Calculated properties

Formula	Symmetry	Case	expt.	Functional	Remark	Formation energy [eV per atom]
ScTaRu2	Fm-3m	-	-	GGA-PBEsol	-	-0.6
TaNbO4F2	P4/mmm	1 + 1 superlattice	-	GGA-PBE	-	-2.9
CsNaAu2	P4/mmm	-	-	GGA-PBEsol	-	-0.2
YbRbSSe	R3m	-	-	MACE-MPA-0 (machine-learned potential)	-	-1.3
ScGaAlBP4	P1	2 + 2 superlattice	-	PET-OMAD-S (machine-learned potential)	-	-0.4
RbAgY2F8	P2/m	1 + 1 superlattice	-	revTPSS	doubtful: it includes the strain energy of another functional's geometry	-3.3
GeNbCSn	P3m1	-	-	WC	doubtful: it includes the strain energy of another functional's geometry	0.6
Ba2ZrPbO6	P4/mmm	2 + 2 superlattice	-	MACE-MPA-0 (machine-learned potential)	-	-2.6
LiGaSeS	P2/m	1 + 1 superlattice	-	PBE+D3	-	-0.9
Bi2S3	-	sheet	-	r2SCAN+D3(BJ)	-	-0.4
ordered NiSe0.5S0.5	P-6m2	1 + 1 superlattice	-	PET-OMat-S (machine-learned potential)	-	-0.2
ordered Cs0.5Rb0.5CuS2	Amm2	1 + 1 superlattice	-	PET-OMAD-S (machine-learned potential)	-	-0.6
WSSe	-	2D sheet	-	PET-OMat-S (machine-learned potential)	doubtful: it includes the strain energy of another functional's geometry	-0.7
wurtzite InSb	P63mc	-	InSb (zincblende, F-43m): formation enthalpy -29.3 kJ/mol (298 K)	SCAN	doubtful: it includes the strain energy of another functional's geometry	-0.2
ordered ZrTaSi1.5Ge0.5	Pm	-	-	PET-MAD-S 1.6 (machine-learned potential)	-	-0.4
Al2SbAs	Pmn21	2 + 2 superlattice	-	PET-MAD-S 1.6 (machine-learned potential)	-	-0.4
WMoSe4	P-6m2	-	-	AM05	doubtful: it includes the strain energy of another functional's geometry	-0.6
MoVS2Se2	P3m1	-	-	rev-vdW-DF2	-	-0.9
PtNiGe2	Pmn21	-	-	DFT-LDA	-	-0.4
SnPbSeS	P4/mmm	-	-	SevenNet-l3i5 (machine-learned potential)	-	-0.5
CeCu2SiGe	I4mm	-	-	GGA-PBE	-	-0.5
HfCrN2	P-3m1	-	-	GGA-PBE	-	-0.9
WSeTe	-	2D sheet	-	r²SCAN	doubtful: it includes the strain energy of another functional's geometry	-0.3
ordered Cd0.25Hg0.25Zn0.5Se	P3m1	1 + 1 superlattice	-	GGA-PBE	-	-0.5
PtSe2	-	2D sheet	-	PBE+D3(BJ)	-	-0.2
ordered Zr0.5Ti0.5Ge	Pmn21	-	-	r²SCAN	doubtful: it includes the strain energy of another functional's geometry	-0.7
Si3CSn2	I-4m2	-	-	PET-OMAD-S (machine-learned potential)	-	0.5
PdGe	P63/mmc	-	-	PET-MAD-S 1.6 (machine-learned potential)	-	-0.3
TiMoSe4	P-6m2	-	-	r²SCAN	doubtful: it includes the strain energy of another functional's geometry	-0.9
Mg2PI	R3m	-	-	rVV10	doubtful: it includes the strain energy of another functional's geometry	-0.8
HfZrNbN3	P3m1	-	-	PET-OMat-S (machine-learned potential)	-	-1.5
PdPtCd4Zn2	Pmm2	2 + 2 superlattice	-	r²SCAN	-	-0.2